DFT results

Calculations on Si3Ge (space group P-4m2) in which As replaces 6.25% of the Ge atoms (7.5×10²⁰ cm⁻³) (chemically ordered alloy, periodic neutral impurities, r2SCAN lattice of the undoped host, spin-orbit coupling neglected) with HSE06 on r²SCAN geometries (remark: not checked against measurements) yield a Fermi-surface band velocity as a fraction of the undoped band's, corrected for folding by the dopant superlattice of 1, a spectral weight of the band crossing EF after unfolding of 94 %, a site-projected band weight on As (Fermi surface) of 4.4 % and a Fermi-surface band character from the original atom on the dopant site, before substitution of 1.7 %. With ωB97M-V//r²SCAN+rVV10, we obtain for SiHMe3 adsorbed on Si(100)-(2×1), with one H on each dimer atom (intact molecule, surface coverage 0.85 nm^-2) (remark: not checked against measurements) an adsorption energy E_ads (negative = exothermic) of -0.40 eV.